* Y7Ru2Se2 [Imm2]: r2SCAN volume 25 Å³/atom
* Ba₄Zr₃TiO₁₂ [P4/mmm]: r2SCAN + SOC valence spin splitting 0.00 meV, valence spin splitting coefficient α 0.00 eV Å, conduction spin splitting 0.00 meV, conduction spin splitting coefficient α 0.00 eV Å
* Pd₅Au [C2/m]: r2SCAN electrons per atom (filled shells, Pd 4d) 9.3, band centre from the Fermi level (filled shells, Pd 4d) -2.38 eV, electrons per atom (filled shells, Au 5d) 9.7, band centre from the Fermi level (filled shells, Au 5d) -4.07 eV
* NbCoB [Pnma]: r2SCAN mean Bader basin volume (Nb) 12.0 Å³, mean Bader basin volume (Co) 10.8 Å³, mean Bader basin volume (B) 9.7 Å³